Computed values

r2SCAN, of the electrons alone, at long wavelengths run on zinc-blende ZnTe finished: linear birefringence = 0.000, refractive index = 2.798 [experiment: refractive index = 2.99 (cubic, at 633 nm)]